Calculated properties

crystal, theory, remark, thermochemical threshold at 0 K [eV]
the gas-phase dissociative ionization e⁻ + Ni(CO)2(PMe3) → Ni(CO)2 + PMe3⁺ + 2 e⁻, r2SCAN-D4//ωB97X-D3(BJ), not checked against measurements, 9.28
the gas-phase dissociative electron attachment e⁻ + SnH2Me2 → SnH2Me + CH3⁻, r2SCAN-D4//ωB97X-D3(BJ), not checked against measurements, 2.81
gas-phase dissociative electron attachment e⁻ + AlF3(SMe2) → AlF2(SMe2)⁻ (as loosely held pieces) + F, CCSD(T)//ωB97X-D3(BJ), not checked against measurements, 5.62
the gas-phase ion-pair formation e⁻ + ZnEt(NH2) → Zn(NH2)⁻ + C2H5⁺ + e⁻, ωB97M-V//ωB97X-D3(BJ), not checked against measurements, 9.78
dissociative electron attachment to gas-phase ZrCl2(NH2)2 forming NH2⁻ and ZrCl2(NH2), B2GP-PLYP-D3(BJ)//ωB97X-D3(BJ), not checked against measurements, 3.61
gas-phase reaction e + MoO3 → MoO2 + O⁺ + 2e, CCSD(T)//ωB97X-D3(BJ), not checked against measurements; some of this molecule's thresholds have a large triples correction, 19.48
SiBrI2⁺ formation from gas-phase SiClBrI2 (e⁻ + SiClBrI2 → SiBrI2⁺ + Cl + 2e⁻), ωB97M-V//ωB97X-D3(BJ), not checked against measurements, 11.73
gas-phase DEA reaction NiHBr + e⁻ → NiH⁻ + Br, CCSD(T)//ωB97X-D3(BJ), not checked against measurements; a ground state's spin is unsure, 2.37